* L12 Rh3Ta: r2SCAN + spin-orbit coupling + Boltzmann transport (remark: the same calculation in r2SCAN missed its lab check) electron mean free path λ at 295 K, from the ρλ product and the phonon-limited resistivity 11.8 nm, current-weighted average mean free path of electrons at 295 K 13.8 nm
* parallel-stacked HfSe2 (top)/ZrSe2 (bottom) bilayer in the AbC BcA configuration, stacking written from the bottom layer up, anion sites capitalized, lattice mismatch fully accommodated by strain: rev-vdW-DF2 (remark: not checked against measurements; sensitive to the choice of valence shells) ΔE_stack vs. AbC AbC 36.28 meV per unit cell, vdW gap d_vdW (atomic plane to atomic plane) 3.176 Å
* Ir (Fm-3m), open step along [11-2] on the (111) surface, unreconstructed, one layer high, from the vicinal (465) surface with terraces 13.6 Å wide: DFT-PBEsol (remark: such dipoles came out smaller than the few measured ones) step dipole per period along the edge (positive values lower the work function) 0.397 D
* bond-breaking step that turns adsorbed Al(C2H5)3Cl into adsorbed Al(C2H5)3 plus chlorine adatom on Al/Ni-terminated NiAl(110): r2SCAN+rVV10//rev-vdW-DF2 (remark: the same calculation in rev-vdW-DF2 missed its lab check; only an estimate, as no saddle converged) intrinsic activation energy of the surface step, from the adsorbed reactant 0.43 eV
* clean Mo(110), C atom (bonded to 3 H and Si; one of 4 alike) of intact adsorbed SiMe3(NHSiMe3), surface coverage 0.89 nm⁻²: RPBE ΔSCF on r2SCAN+rVV10 geometries (remark: its lab check passed, but had no case like this; the hole is probably overscreened in this small cell; a charge-transfer final state, so the main line may lie higher) binding energy E_b of the carbon 1s level with respect to the Fermi energy after calibration to one experimental line 285.06 eV
* a-Al2O3 with an OH site density of 7.2 sites/nm², reaction W(CO)6 → W(CO)5* + CO, 10 Pa gas pressure, 1.11 nm² cell: transition-state theory on rev-vdW-DF2//r2SCAN+rVV10 (remark: this method missed its lab check on sticking probabilities; includes a surface proton's move; one patch of a glass that a learned potential made; other bonds change too; the slab has a lower form) activation energy of the reaction from the adsorbed state, from the local Arrhenius slope at 250 °C 1.28 eV, decadic logarithm of the rate coefficient in s⁻¹ for reaction out of the adsorbed state at 250 °C 0.5
* reaction NH* + O* → OH* + N* on Mo/Si-terminated tetragonal MoSi2(110): rev-vdW-DF2 (remark: not checked against measurements) reaction energy with each species adsorbed separately 0.53 eV
* non-crystalline In–Ga–Zn oxide with [In]:[Ga]:[Zn] = 1:3:2, Ga atom (bonded to 5 O; to 6 O without the defect; 2.22 Å from the defect) at an O vacancy holding one H (charge -1; as H on metal; the missing O was bonded to 2 Ga and 1 Zn; nearest metals Zn at 1.2 Å, Ga at 1.8 Å, Ga at 2.2 Å, Zn at 3.1 Å and Zn at 3.6 Å): DFT-r2SCAN (remark: such values missed their lab check; a learned potential made the glass; metals trap two of the electrons, and in HSE06 such forms are almost never as stable as charge +1; includes a lasting rearrangement of the glass) ⁷¹Ga quadrupolar coupling constant C_Q -10.9 MHz, quadrupolar asymmetry 0.67
* bond-breaking step that turns adsorbed CH3I into adsorbed CH3 plus iodine adatom on N/Ti-terminated TiN(100): optB88-vdW//rev-vdW-DF2 (remark: the same calculation in rev-vdW-DF2 missed its lab check) intrinsic activation energy of the surface step, from the adsorbed reactant 0.24 eV, saddle-point energy with respect to the gaseous reactant -0.38 eV
* isolated neutral Sr–Cd diatomic system, lowest state identified, spin-unrestricted SCF: scalar-relativistic r2SCAN ⟨S²⟩ at 0.7 Å 2.04, ⟨S²⟩ at 0.8 Å 2.02, ⟨S²⟩ at 0.9 Å 2.02, ⟨S²⟩ at 1 Å 2.02, ⟨S²⟩ at 1.1 Å 2.02, ⟨S²⟩ at 1.2 Å 2.02
* the gas-phase reaction Al(CH3CH(CH3)O)I2 → AlHI2 + CH3C(CH3)O: PBE0-D3(BJ) magnitude of the imaginary frequency at the transition state 335 cm^-1, d_TS(C-H), breaking bond 1.978 Å, d_TS(Al-O), breaking bond 1.852 Å, Al–H distance in the transition state, forming bond 1.639 Å
* gaseous In(NCO), name: (isocyanato)indium: CCSD(T)//ωB97X-D3(BJ) (remark: not checked against measurements) VIE 9.72 eV, IP_ad 9.35 eV, vertical electron affinity (VEA) 0.52 eV, adiabatic electron affinity (AEA) 0.64 eV, VDE of the anion 0.73 eV
* gaseous CuHCl, name: chlorohydridocopper: B2GP-PLYP-D3(BJ)//ωB97X-D3(BJ) (remark: not checked against measurements; the double hybrid and the other functionals disagree) vertical electron affinity (VEA) 4.06 eV, adiabatic electron affinity (AEA) 4.05 eV, VDE of the anion 4.12 eV
* low-density amorphous InGaZnO4 (5.53 g/cm³), In atom (with a share of the trapped electrons; neighbours O at 2.06, 2.13, 2.29 and 2.40 Å; nearest metal In at 2.76 Å; 2.03 Å from the defect) at an O vacancy (charge 0; the missing O was bonded to 4 In; nearest metals In at 2.0 Å, In at 2.1 Å, In at 2.5 Å, In at 2.5 Å and Ga at 3.5 Å): LAK on r2SCAN geometries (remark: such values missed their lab check, which had only other elements; a learned potential made the glass; the sign means little, as η is near 1) ¹¹⁵In quadrupolar coupling constant C_Q 269 MHz, quadrupolar asymmetry 0.96
* the gas-phase reaction GaH3(OMe2) → GaH3 + Me2O: r2SCAN-D4//PBE0-D3(BJ) (remark: this method missed its lab check) bond dissociation energy at 298 K (as an enthalpy) 67.4 kJ/mol
* zinc-blende gallium(III) phosphide (F-43m), Si interstitial defect, q = +2, without phonon-carrier scattering: r2SCAN + T-matrix and Boltzmann transport (remark: this method missed its lab check on dopants that give free carriers; the defect's scattering is probably a little low) critical defect concentration for a 10% drop in κ_L at 300 K 7.4e+18 per cm³, critical defect concentration for a 50% drop in κ_L at 300 K 1.2e+20 per cm³
* zinc-blende SiGe, Ag replacing Si, ordered phase of the alloy, minimum-energy defect configuration at each q: DFT-r2SCAN (remark: the spin is unsure; not checked against measurements) lowest eigenvalue of the elastic dipole tensor in charge state +1, with the Fermi level at the VBM (positive for lattice expansion) -1.3 eV, middle of the three eigenvalues of the elastic dipole P, charge state q = +1, Fermi level pinned at the VBM, P > 0 for expansion 6.5 eV, most positive principal value of the elastic dipole tensor for charge state +1, Fermi level pinned at the VBM (positive for an expansive defect) 6.5 eV
* isolated neutral B–Cu diatomic system, lowest electronic state found, head-on collision, vs. center-of-mass energy: scalar-relativistic r2SCAN (remark: not checked against measurements) apsis of the collision at 1 eV 1.353 Å, apsis of the collision at 3 eV 1.271 Å, apsis of the collision at 10 eV 1.107 Å, apsis of the collision at 30 eV 0.905 Å, apsis of the collision at 100 eV 0.687 Å, apsis of the collision at 300 eV 0.508 Å
* gas-phase oxidative addition MoCp(CO)(NO) + CH3CH2I → Mo(C2H5)CpI(CO)(NO): ωB97X-V net charge on the Mo atom in reactant 1 by Hirshfeld partitioning 0.43 e
* Mn at the Ru(0001)/TiN(111) coincidence interface with Ti-terminated TiN, Γ = 1/1.01 atoms/nm², 16:13 interface supercell, twisted by 13.9°, TiN lattice strained 0.3% and 0.3%: DFT-r2SCAN (remark: this method missed its lab check; an idealized interface, with no sites tried inside the TiN; the conductor would break within itself first) Δ(2γ_int) per solute atom in the Rice-Wang model, solute on the Ru fracture surface (negative = embrittling) -0.58 eV, change in work of separation per unit area (solute on the Ru fracture surface) -0.09 J/m²
* (101) surface of α-cristobalite SiO2 with 4.9 NH2 groups per nm², loss peak (mostly the scissor of NH2 bonded to Si; the lower in wavenumber of 2 such) in the infrared difference spectrum (after less before, reacting groups only, field normal to the surface, 20 cm-1 line width) of the step N-H* + Hf(NEtMe)4 → N-Hf(NEtMe)3* + HNEtMe, in-plane cell area of 1.6 nm²: r2SCAN+rVV10 (remark: not checked against measurements; one of several forms of this termination; the product may have lower forms) per-cell reduction in infrared intensity I_IR, from peak height as a single-line equivalent 53 km/mol
* (La_Hf, V_O) defect pair at the 180° domain wall parallel to (010) in the polar orthorhombic Pca2₁ phase of Hf0.5Zr0.5O2, wall: locally Pbca with tetragonal pattern reversed and polar layers in register, cation order: alternating planes along c, charge: +1, defect positions: (0, 0, 0) and (0.25, -0.25, 0.25) in nonpolar parent cell, site: O (CN 3), wall area per complex: 53 Å², wall motion: O crosses cation plane: r2SCAN+rVV10 (remark: not checked against measurements) energy barrier for moving the defect-free domain wall over the same wall area 0.743 eV
* Cl substituting for Co at the coincidence interface of Si-terminated CoSi2(111) with N-terminated wurtzite AlN(000-1), solute occupying an Co site 1.1 Å from the interface plane, one per 1.10 nm², surface cells matched 9:13, rotated by 13.9°, AlN strained 0.7% and 0.7%: DFT-r2SCAN (remark: not checked against measurements; an idealized interface, with no sites tried inside the AlN) segregation energy E_seg (zero: solute substituting in bulk CoSi2, negative: bound) -1.08 eV
* monoclinic gallia, Ga self-interstitial, charge +2, spin 1/2, about Cs symmetry, nucleus: Ga with 4 O at 1.86 to 2.00 Å and 1 Ga at 2.49 Å, part of the defect, 2.49 Å from the atom with the most spin: DFT-HSE06 (remark: this charge is never the stable one; the isotropic part lacks core polarization) ⁶⁹Ga isotropic hyperfine coupling 921 MHz, dipolar hyperfine coupling T(⁶⁹Ga) (A∥ = A_iso + 2T) 47.3 MHz